Task: estimate the HSE06 result for an Ag$_\text{Al}$ center in alpha-Al$_2$O$_3$ (charge 0, spin 1, about C3 symmetry, nucleus: Al with 6 O at 1.86 to 1.99 Å, 2.72 Å from the atom with the most spin) (remark: the isotropic part lacks core polarization).
Answer: smallest-magnitude principal value of the ²⁷Al hyperfine tensor -3.79 MHz, aluminum-27 A-tensor principal value ranked second by magnitude -5.18 MHz and largest-magnitude principal component of A(²⁷Al) -5.18 MHz

Task: estimate the HSE06 result for S on N's site next to Zr on Al's site in wurtzite AlN (P63mc) (charge -1, spin 1/2, about C1 symmetry, nucleus: Al with 4 N at 1.82 to 1.91 Å, 3.12 Å from the atom with the most spin) (remark: the ground state is unsure; the isotropic part lacks core polarization).
Answer: smallest-magnitude principal value of the ²⁷Al hyperfine tensor 6.44 MHz, aluminum-27 A-tensor principal value ranked second by magnitude 7.11 MHz and largest-magnitude principal component of A(²⁷Al) 9.86 MHz